DFT results

PBEsol + Landauer transport predicts that F at the Σ3 (112) coherent twin (symmetric tilt about [11̄0]) in bcc W (dopant on W site, 1.36 dopant atoms/nm²) (remark: the same calculation in r2SCAN missed its lab check on pure metals' clean boundaries; may not be converged) has a ΔγGB (specific resistance change from the clean GB) of 0.2 fΩ m², a specific resistance of 1.16 fΩ m², a R̄ of 51.8 % and a ballistic Landauer conductance per unit area of 0.4445 ×10¹⁵ S/m².